* gas-phase dissociative electron attachment e⁻ + HfCl2(OMe) → HfCl2 + OCH3⁻: r²SCAN-D4//ωB97X-D3(BJ) (remark: not checked against measurements) minimum energy thermochemically required for the reaction at 0 K 3.92 eV
* (2×1) Si(100) with Cl on every dimer atom, one each, etch step (*Si)SiCl3 → *SiCl + SiCl2(g) (SiCl2 leaving; once the site has reacted with 2 Cl2), 1.18 nm² supercell: r²SCAN+rVV10 (remark: includes the strain of a crowded layer) silicon-chlorine distance in the transition-state geometry, for the bond that forms 2.20 Å, Si-Cl separation at the saddle point (bond broken in the reaction) 3.07 Å, Si···Si separation in the transition state, a bond that is broken 2.88 Å, lower bound on the imaginary-mode wavenumber of the transition state 59 cm^-1
* amorphous Si3N4 with 4.3 NH2 and 4.3 NH per nm², Mo(CO)6 adsorbed on a full inhibitor layer of methanesulfonic acid (bound by MeSO3H + NH2* → CH3SO3* + NH3; 3.4 per nm²), less one molecule per cell,, 1.16 nm² cell: transition-state theory on r²SCAN+rVV10 (remark: not checked against measurements; one patch of a glass that a learned potential made; the slab has a lower form; with estimated vibrations) k$_B$ T² d ln k$_{des}$/dT for molecular desorption at 250 °C 0.58 eV, base-10 logarithm of the Arrhenius A factor for non-dissociative desorption in s⁻¹ at 250 °C 16.4, log10 of the rate coefficient for molecular desorption in s⁻¹ at 150 °C 9.5, log10 of the rate coefficient for molecular desorption in s⁻¹ at 250 °C 10.8, log10 of the rate coefficient for molecular desorption in s⁻¹ at 350 °C 11.7
* amorphous InGaZnO4, O atom (bonded to 2 Ga and 1 Zn; 2.94 Å from the defect) at an O vacancy (charge 0; the missing O was bonded to 1 Ga and 2 Zn; nearest metals Zn at 1.6 Å, Ga at 1.7 Å, Zn at 1.8 Å, Zn at 2.7 Å and Zn at 3.3 Å): LAK on r²SCAN geometries (remark: such values missed their lab check; a learned potential made the glass) ¹⁷O quadrupolar coupling constant C_Q 4.11 MHz
* Y/Nb co-substituted Pca2₁ ZrO$_2$ (Y on 6.25% of cation sites, Nb on 6.25% of cation sites), stress-free, Zr$_{28}$Y$_2$Nb$_2$O$_{64}$ SQS supercell, one configuration: DFT-HSE06 (remark: not checked against measurements) a 5.276 Å, b 5.065 Å, c lattice parameter 5.092 Å
* am-Ga$_2$O$_3$, O atom (bonded to 3 Ga; 2.72 Å from the defect) at interstitial H (charge -1; as H on metal; nearest metals Ga at 1.5 Å, Ga at 3.0 Å, Ga at 3.1 Å, Ga at 3.1 Å and Ga at 3.2 Å): DFT-r2SCAN (remark: not checked against measurements; a learned potential made the glass; usually not the lowest form at this charge; without the cell's charged background, about 0.2 eV higher per unit of positive charge; with the core hole its sign may differ) initial-state oxygen 1s core-electron binding energy minus its mean value in the film without defects -0.51 eV, initial-state O 1s core-level binding energy shift relative to the same atom in the defect-free structure -0.39 eV
* H_i near the SiO$_2$/Si$_{0.75}$Ge$_{0.25}$(001) interface, Si$_{0.75}$Ge$_{0.25}$ coherently strained to Si, depth 8.3 Å in Si$_{0.75}$Ge$_{0.25}$ from interface 1, 1 Ge + 1 Si neighbours for q = +1, 1 Si for q = -1: DFT-HSE06 (remark: one site in one model; a metastable level; this method missed its lab check) (+1/0) charge transition level above the VBM of Si$_{0.75}$Ge$_{0.25}$ 0.66 eV, conduction band minimum of Si$_{0.75}$Ge$_{0.25}$ minus the (+1/0) charge transition level 0.25 eV, ε(+1/0) − E$_{VBM}$, a-SiO$_2$ 4.38 eV, E$_c$ − E(+1/0), amorphous SiO$_2$ 3.10 eV, (0/-1) charge transition level above the VBM of Si$_{0.75}$Ge$_{0.25}$ 0.25 eV, conduction band minimum of Si$_{0.75}$Ge$_{0.25}$ minus the (0/-1) charge transition level 0.66 eV
* gaseous Hf(NMe2)3(OH)⁻, doublet, anion of: tris(dimethylamido)(hydroxo)hafnium: ωB97X-D3(BJ) (remark: more diffuse functions might bind the anion more; the ion is at best metastable) Hirshfeld partial charge on hafnium 0.43 e, lowest net charge (Hirshfeld) on an individual dimethylamide ligand -0.43 e, highest Hirshfeld charge on an NMe2 ligand -0.33 e, Hirshfeld charge on the OH ligand -0.35 e, Hirshfeld spin population ρ$_{spin}$(Hf) 0.64, lowest spin population on any dimethylamino ligand from Hirshfeld analysis 0.04
* gas-phase dissociation SnH2⁺ (in loosely held pieces) → SnH⁺ + H: ωB97M-V//ωB97X-D3(BJ) (remark: not checked against measurements) dissociation energy at 0 K 2.14 eV
* am-In$_2$O$_3$, O atom (bonded to 4 In at 2.10 to 2.51 Å), pristine, quenched model 3: r²SCAN with semicore states (remark: such values missed their lab check; a learned potential made the glass) ¹⁷O quadrupolar coupling constant C_Q 3.14 MHz
* HCOOH on Mo(110) precovered with 1.7 ethylbenzene molecules per nm², 1.75 nm² cell, PhEt: ethylbenzene: RPBE//rev-vdW-DF2 (remark: the same calculation in rev-vdW-DF2 missed its lab check on clean surfaces; the search may have missed a lower arrangement of the layer; the clean surface's cell may differ in width) change in adsorption energy relative to the clean surface (positive = weaker binding) 0.25 eV
* a-SiO$_2$ with an OH site density of 4.1 sites/nm², reaction Mo(CO)6 → Mo(CO)5* + CO at a full inhibitor layer of 1,2,4-triazole (bound by triazole + OH* → C2H2N3* + H2O; 3.4 per nm²), at a gas pressure of 10 Pa, in a 1.45 nm² simulation cell: transition-state theory on optB88-vdW//r²SCAN+rVV10 (remark: not checked against measurements; one patch of a glass that a learned potential made; the slab has a lower form; with estimated vibrations) log10 of the surface reaction rate constant relative to the adsorbed state, k in s⁻¹, T = 250 °C -4.2
* RhSi(011) surface reaction SiHOC(CH$_3$)(CHC(CH$_3$)(O)) → SiOC(CH$_3$)(CHC(CH$_3$)(O)) + H (all species adsorbed, Si termination, MnP prototype, axes b < a < c): optB88-vdW//rev-vdW-DF2 (remark: the same calculation in rev-vdW-DF2 missed its lab check) forward barrier E$_a$,fwd, referenced to the adsorbed reactant 0.87 eV
* nitrogen-on-oxygen substitutional defect in amorphous indium-gallium-zinc oxide (In:Ga:Zn molar ratio of 10:1:1), O site, originally CN = 4 with r(O–In) = 2.11, 2.18, 2.20, 2.44 Å: HSE06 (relaxed in HSE06) (remark: a learned potential made the glass; not checked against measurements, and a related check on crystals missed; one site in one model) effective correlation energy U -0.54 eV
* gas-phase dissociative ionization e⁻ + Zr(vinyl)(OMe)3 → Zr(vinyl)(OMe)2⁺ + OCH3 + 2 e⁻: r²SCAN-D4//ωB97X-D3(BJ) (remark: not checked against measurements) minimum energy thermochemically required for the reaction at 0 K 10.41 eV
* a 4-layer stack of BN in Ab Bc Ab Bc stacking, sites lettered from the bottom, anions in capitals: DFT (LDA) (remark: not checked against measurements) VB edge position relative to E$_{vac}$ on the upper side -5.984 eV, conduction band edge E$_c$ relative to the vacuum level on the upper side -1.784 eV
* clean TiN(100), N atom (bonded to 2 C and Si) of intact adsorbed SiH3(NiPr2), surface coverage 0.86 nm⁻²: PBEsol ΔSCF on r²SCAN+rVV10 geometries (remark: its lab check passed, but had no case like this; the hole is probably overscreened in this small cell) N 1s BE (vs. E$_F$, one-point calibration to experiment) 399.30 eV, ΔBE(N 1s) vs. the substrate peak 1.86 eV
* reaction Al(CH3CH(CH2)CH3)2(CH2CHCH2)* → Al(CH3CH(CH2)CH3)(CH2CHCH2)* + CH3CH(CH2)CH3* on Al/Ni-terminated NiAl(110): RPBE//rev-vdW-DF2 (remark: this method puts whole depositions too far uphill) ΔE$_{rxn}$ (species adsorbed separately) -0.14 eV
* the reaction CH3N* → CH3* + N* on Si-terminated NiSi2(111): harmonic transition-state theory on r²SCAN+rVV10//rev-vdW-DF2 (remark: the same calculation in rev-vdW-DF2 missed its lab check on barriers) log10 k$_f$(200 °C) in s⁻¹ -9.1, log10 k$_f$(300 °C) in s⁻¹ -5.1, log10 k$_f$(400 °C) in s⁻¹ -2.2, base-10 logarithm of the per-site reverse rate constant in s⁻¹ at 300 °C and unit coverages -7.8
* clean Co(0001), reaction AlMe2(OiPr) → C5H12AlO* + H* (by C-H scission; AlMe2(OiPr) = isopropoxodimethylaluminium), surface cell area 0.84 nm²: RPBE//r²SCAN+rVV10 (remark: not checked against measurements) reaction energy to the adsorbed products relative to the separated reactants (annealed surface) -0.45 eV
* the reaction SiH4* → SiH3* + H* on Rh(111) precovered with 1.3 acac per nm², 1.57 nm² cell, acac: acetylacetonate: optB88-vdW//rev-vdW-DF2 (remark: not checked against measurements; it may split as it lands; a bond is so stretched that an adsorbate may be little more than its pieces; an adsorbed state may be short-lived) ΔE$_{rxn}$ (species adsorbed separately) -2.19 eV
* Pca2₁ ZrO$_2$ with 6.25% Y on cation sites, compensated by vacancies on 1.56% of O sites, uniform switching through the tetragonal structure, (001) film, ε$_{biax}$ = +2%, one quasirandom Zr$_{30}$Y$_2$O$_{63}$ cell: r²SCAN+rVV10 (remark: the tetragonal structure is no minimum here, so the path may pass by others) mean displacement of the anion sublattice relative to the cation sublattice 0.485 Å, effective anion charge averaged over the switching path -1.88 e
* dipolar dissociation (DD) channel e⁻ + GaH(OH)$_2$ → H⁻ + [Ga(OH)$_2$]⁺ + e⁻ (gas phase): ωB97M-V//ωB97X-D3(BJ) (remark: not checked against measurements) minimum energy thermochemically required for the reaction at 0 K 10.38 eV
* N on O's site in amorphous In-Ga-Zn oxide (In:Ga:Zn = 3:1:1), at an O site originally bonded to Zn at 2.00 Å, Zn at 2.06 Å, In at 2.12 Å, In at 2.21 Å: HSE06 (relaxed in HSE06) (remark: a learned potential made the glass; not checked against measurements, and a related check on crystals missed; the RPA puts such levels lower in energy; one site in one model) (-/+) level's depth below the conduction band minimum 0.59 eV
* wurtzite GaN [P6$_3$mc], W-on-Ga substitution, spin-polarized, total moment 0 μB at charge state +3 and 1 μB at charge state +2: DFT-r2SCAN (remark: such energies were too low in their lab check) vertical emission energy for radiative electron capture at charge state +3 0.76 eV, E$_{opt}$ (vertical), electron photoionization to the conduction band from charge +2 1.94 eV, vertical emission energy for radiative hole capture at charge state +2 0.43 eV, E$_{opt}$ (vertical), hole photoionization to the valence band from charge +3 1.60 eV
* hydroxylated monoclinic HfO2(-111), with 2.3 terminal OH and 2.3 bridging OH per nm², I atom (in HHfI2O; bonded to Hf, and to Hf of the surface; accepting an H bond from O) of the adsorbed product of the step O-HfI3* + H2O → O-HfI2(OH)* + HI (earlier: HfI4 binds at O-H and loses I as HI), coverage 0.76 per nm²: r²SCAN ΔSCF on r²SCAN+rVV10 geometries (remark: its lab check passed, but had no case like this; the product may have lower forms) binding energy E$_b$ of the iodine 3d5/2 level with respect to the vacuum level of the surface without adsorbates (calibrated to one measured line) 624.26 eV
* gaseous MoCl5(NHMe)⁺, doublet, cation of: pentachloro(methylamido)molybdenum: ωB97X-D3(BJ) (remark: the ion is at best metastable) Hirshfeld partial charge on molybdenum 0.77 e, least positive Hirshfeld partial charge among the chlorine atoms -0.04 e, most positive chlorine Hirshfeld atomic charge 0.05 e, Hirshfeld charge on the methylamido ligand 0.29 e, Hirshfeld spin population ρ$_{spin}$(Mo) -0.02, minimum Hirshfeld spin population on any Cl atom -0.02
* reaction AlH(N(CH3)2)2* → Al(N(CH3)2)2* + H* on Al-terminated Al3Ta(110): harmonic transition-state theory on optB88-vdW//rev-vdW-DF2 (remark: the same calculation in rev-vdW-DF2 missed its lab check on barriers; no saddle was found on the path) log10 k$_f$(200 °C) in s⁻¹ 5.7, log10 k$_f$(300 °C) in s⁻¹ 7.2, log10 k$_f$(400 °C) in s⁻¹ 8.3, log10 of the reactive sticking coefficient at 300 °C 0.0
* zinc-blende AlP, Ge-on-Al substitution: DFT-r2SCAN no. of unpaired electrons for defect charge +1 0.0, no. of unpaired electrons for defect charge 0 1
* zinc-blende SiGe [F-43m], interstitial B, an ordered alloy, net spin 1 μB at charge 0 and 0 μB at charge -1, in a metastable form at charge 0: DD-r²SCAN (remark: one charge is never the lowest (negative U); such values missed their lab check) lattice relaxation energy in charge state 0, starting from the relaxed structure of charge state -1 0.25 eV, S$_{HR}$ in charge state 0, from the geometry of charge state -1 22, effective phonon frequency ħΩ for charge state 0 in the 0/-1 configuration coordinate diagram 12 meV, lattice relaxation energy in charge state -1, starting from the relaxed structure of charge state 0 0.33 eV, S$_{HR}$ in charge state -1, from the geometry of charge state 0 26, effective phonon frequency ħΩ for charge state -1 in the 0/-1 configuration coordinate diagram 13 meV
* 7-layer stack of H-MoTe2 in AbA BcB CaC AbA BcB CaC AbA stacking, atomic planes listed from the bottom, A/B/C for anions and a/b/c for cations: HSE06 on r²SCAN+rVV10 geometries (remark: not checked against measurements) VBM weight on layer 6 from the bottom 1 %, VBM weight on layer 7 from the bottom 99 %, CBM energy at 0.60 of the distance from Γ to K, referenced to the top-surface vacuum level -4.036 eV, projected weight of the lowest-energy conduction band state on layer 1 from the bottom 27 %, projected weight of the lowest-energy conduction band state on layer 2 from the bottom 40 %, projected weight of the lowest-energy conduction band state on layer 3 from the bottom 23 %
* initially adsorbate-free Cu(111) slab with Cl added at an areal density of 6.1 nm⁻², recoil ejection of Cl from the surface, 0.66 nm² slab at 0 K, outermost Cl with 3 bonds to substrate Cu, launched at 3.812 eV along the outward normal, single run: r²SCAN molecular dynamics force on Cl at 13.27 fs (positive back toward the surface) 1.83 eV/Å, force on Cl at 24.9 fs (positive back toward the surface) 1.78 eV/Å, force on Cl at 41.75 fs (positive back toward the surface) 1.33 eV/Å, force on Cl at 63.04 fs (positive back toward the surface) 0.76 eV/Å, force on Cl at 84.55 fs (positive back toward the surface) 0.54 eV/Å